Computed values

* ordered Hf0.5Ti0.5O2 (I-4m2, No. 119), (110) biaxial strain, ε = +1%: SCAN (remark: doubtful) hole effective mass mh* harmonically averaged over directions 2.622 mₑ
* ordered W0.75Mo0.25O3 (I4mm, No. 107), under uniaxial strain of -1.6% in the [110] direction: r2SCAN (remark: doubtful) hole effective mass mh* harmonically averaged over directions 1.592 mₑ
* magnesium zinc oxide Mg5ZnO6 (P-6m2, No. 187): PBE hole effective mass mh* harmonically averaged over directions 2.533 mₑ
* HfZrO4 (P-4m2): PBEsol (remark: doubtful) hole effective mass mh* harmonically averaged over directions 1.621 mₑ
* ordered W0.25Mo0.75S1.75Se0.25 (P3m1, No. 156), (0001) biaxial strain, ε∥ = +2%, ε⊥ = 0: r²SCAN+rVV10 (remark: doubtful: the gap is so narrow that the bands may be inverted) hole effective mass mh* harmonically averaged over directions 0.890 mₑ
* cubic double perovskite BiCuCs2Br6: r2SCAN hole effective mass mh* harmonically averaged over directions 0.438 mₑ
* TiGeSi2O8 (Imm2), on the lattice of SnGeSi2O8: r2SCAN hole effective mass mh* harmonically averaged over directions 1.494 mₑ
* Li5PS4Cl2 (Amm2, No. 38): LAK hole effective mass mh* harmonically averaged over directions 1.599 mₑ